Calculated properties

- monoclinic Fe$_{4}$Ti$_{3}$O$_{12}$ (C2/m): r²SCAN+U net moment 0.00 μB/atom
- trigonal Nb$_{2}$W$_{6}$Mn (P$\bar{3}$m1): r2SCAN meta-GGA net moment 0.00 μB/atom
- tetragonal BaLaV$_{2}$O$_{6}$ (P4/nmm): r²SCAN+U largest atomic moment 1.37 μB, magnetisation 0.00 T, lead of parallel spins over the best other order -10 meV per magnetic atom
- CoInSn2 (Cm): r2SCAN meta-GGA density 7.98 g/cm³, energy above competing phases 47 meV/atom, cohesive energy 3.37 eV/atom, states at Fermi level 0.31 per eV per atom
- monoclinic AgVNO$_{5}$ (P2$_{1}$/c): r²SCAN+U+rVV10 energy of formation -1.14 eV/atom
- tetragonal LaBi$_{2}$ScO$_{6}$ (I4mm): r²SCAN+rVV10 net moment 0.00 μB/atom
- Ag11Mg11Fe3AlO3F39 (P3): HSE06 hybrid DFT calculated least direct gap 3.29 eV
- orthorhombic Mn2B (Fddd), (013) surface: r2SCAN meta-GGA surface energy 2.61 J/m2
- AlO(NO3) (P63/m), (11-20) surface: r2SCAN meta-GGA (remark: may be polar) surface energy 0.43 J/m2
- cubic CsTlMnCl$_{6}$ (F$\bar{4}$3m): HSE06 hybrid DFT net moment 0.00 μB/atom
- tetragonal CaCoN (P4$_{2}$/mmc), double counting: following, bands: r2scan, kelvin: 600: r²SCAN+DMFT at 600 K, paramagnetic paramagnet's gap by DMFT 0.0 eV, paramagnet's largest lasting local moment along one axis by DMFT 1.30 μB, largest instantaneous local moment along one axis by DMFT 1.76 μB
- trigonal La$_{3}$V$_{4}$Fe$_{3}$ (P$\bar{3}$m1): r2SCAN meta-GGA (remark: the magnetic order is undecided) largest atomic moment 2.55 μB, magnetisation 0.00 T, size of the spin polarisation at Fermi level 0.00 %